Within DFT-LDA, orthorhombic LuSi (Cmcm) is found to have an energy of formation of -0.9 eV per atom.
Within revTPSS, orthorhombic TlHgCl₃ (Pnma) is found to have an energy of formation of -0.8 eV per atom.
Within HSE06+D3, CuSiO3·H2O (R-3) is found to have an energy of formation of -1.7 eV per atom. In the lab, it shows a formation enthalpy of -324.8 kcal/mol for CuSiO3(H2O) (dioptase).
Within MS2, orthorhombic CsLu₇S₁₁ (Cmce) is found to have an energy of formation of -2.1 eV per atom.